Compound, Case, Functional, Remark, Result
"(Ge)(O)(Si)Si dangling-bond center, with the DB on the central Si, near the SiO2/Si0.5Ge0.5(001) interface (Si0.5Ge0.5 coherently strained to Si)", "0.7 Å into the Si0.5Ge0.5 from interface 2, total charge 0, reaction: Si-H + HF → Si-F + H2", r²SCAN+rVV10, one path at one site in one model; not checked against measurements, forward barrier height 1.19 eV
O vacancy near the a-HfO2/monolayer-WSe2 interface, "6.3 Å into the amorphous HfO2 from interface 1, total charge 0, reaction: among the atoms of the O vacancy + H2, a step that breaks Hf-O, Hf-O, Hf-O and Hf-H and forms Hf-H and Hf-O", HISS, one path at one site in one model; a more direct path may be much lower; the start differs between HSE06 and r2SCAN; not checked against measurements, forward barrier height 0.26 eV
Si dangling bond (Si₂Ge back-bonds) near the interface of HfO2/SiO2 with Si0.75Ge0.25(001) strained to the Si lattice, "0.4 Å into the Si0.75Ge0.25 from interface 1, the upper (001) face of Si0.75Ge0.25 against SiO2, total charge -1, reaction: Si-H + H in a bond of the channel → bare Si + H2", hybrid DFT (HSE06), one path at one site in one model; the bonds that change differ from those named; this method missed its lab check, forward barrier height 1.08 eV; energy of the transition state relative to the final state 1.33 eV; reaction energy -0.24 eV